Computed values

When the (101) surface of Bi2O2Se [I4/mmm] (anti-ThCr2Si2-type structure, 18.6 Å slab, relaxed in the 1×1 cell, cut between atomic planes 1.10 Å apart, with Bi outermost on both sides) is calculated with r²SCAN (remark: may be a surface state), the depth of the highest filled level below the vacuum level is 4.56 eV.

We ran r²SCAN on the (11-21) surface of Si3N4 (trisilicon tetranitride) [P63/m] (β-Si3N4-type structure, 13.8 Å slab, relaxed in the 1×1 cell, a corrugated cut whose sides interlock by 0.52 Å, with Si outermost on both sides) (remark: a lower structure may be missing; may depend on the slab's thickness; may be a surface state) and found that its depth of the highest filled level below the vacuum level is 5.82 eV.